Simulation summary

We ran r²SCAN on Cu3 Na3 Sb2 (R3̄m) and found that its cell volume per atom is 22.2 A^3/atom.